* tetragonal Cs2MgI2Cl2 (No. 139), uniaxial ε_[100] = -2.25%, ε_⊥ = 0: LDA energy relative to the unstrained structure 2.408 meV/atom, uniaxial tensile stress (negative in compression) -1.040 GPa
* Mo2Cr3Fe (R-3m), +3% uniaxial strain along [11-20]: PET-OMat-S (machine-learned potential) energy relative to the unstrained structure 7.011 meV/atom, uniaxial tensile stress (negative in compression) 5.608 GPa
* CuAlTe2 (I-42d), -0.8% biaxial strain in the (001) plane: r2SCAN energy relative to the unstrained structure 0.831 meV/atom, half-trace of the in-plane stress tensor (compression negative) -0.606 GPa
* rhombohedral Ga5PAsSb3 (No. 160), (10-10) plane strained biaxially by -0.8%: PET-OMAD-S (machine-learned potential) energy relative to the unstrained structure 1.133 meV/atom, half-trace of the in-plane stress tensor (compression negative) -0.892 GPa
* zinc-blende CdSe, uniaxial ε_[111] = -2.4%, ε_⊥ = 0: PBEsol energy relative to the unstrained structure 4.761 meV/atom, uniaxial tensile stress (negative in compression) -2.001 GPa
* ZnGaAsS (R3m), +2.25% biaxial strain in the (0001) plane, other dimensions held: PBEsol energy relative to the unstrained structure 9.838 meV/atom, half-trace of the in-plane stress tensor (compression negative) 3.625 GPa
* Ba2Ga2TaNbO10 (P-1), +1.2% biaxial strain in the (001) plane: PBEsol energy relative to the unstrained structure 2.130 meV/atom, half-trace of the in-plane stress tensor (compression negative) 1.955 GPa
* tetragonal PbTa2O6 (No. 123), uniaxial ε_[001] = +2.25%, ε_⊥ = 0: r2SCAN energy relative to the unstrained structure 7.816 meV/atom, uniaxial tensile stress (negative in compression) 7.628 GPa
* orthorhombic ZrO2 (No. 29), [001]–[010] shear strain: +1.2%: r2SCAN energy relative to the unstrained structure 0.442 meV/atom, τ 1.036 GPa
* tetragonal Ag2HgGeTe4 (No. 121), (100) plane strained biaxially by +1.5%: PBEsol energy relative to the unstrained structure 1.829 meV/atom, half-trace of the in-plane stress tensor (compression negative) 0.619 GPa
* rhombohedral Sn2GeSi (No. 160), (0001) plane strained biaxially by +3%: PBEsol energy relative to the unstrained structure 17.60 meV/atom, half-trace of the in-plane stress tensor (compression negative) 3.281 GPa
* trigonal K2ThBr6 (No. 162), -2% uniaxial deformation along [11-20]: rVV10 energy relative to the unstrained structure 0.548 meV/atom, uniaxial tensile stress (negative in compression) -0.224 GPa
* tetragonal Ba2SrRuO6 (No. 87), (001) plane strained biaxially by -1.5%: PET-OMat-S (machine-learned potential) (remark: not the ground state) energy relative to the unstrained structure 4.109 meV/atom, half-trace of the in-plane stress tensor (compression negative) -2.805 GPa
* rhombohedral Al2CO (No. 166), (10-10) plane strained biaxially by +2.25%, remaining dimensions unchanged: PET-OMat-S (machine-learned potential) energy relative to the unstrained structure 13.40 meV/atom, half-trace of the in-plane stress tensor (compression negative) 8.823 GPa
* monoclinic IrRhPt10 (No. 12), (001) plane strained biaxially by +4.5%: HSE06 (remark: doubtful) energy relative to the unstrained structure 27.82 meV/atom
* A15 W, (110) plane strained biaxially by +2.4%, remaining dimensions unchanged: GFN1-xTB (tight binding) energy relative to the unstrained structure 34.92 meV/atom, half-trace of the in-plane stress tensor (compression negative) 12.03 GPa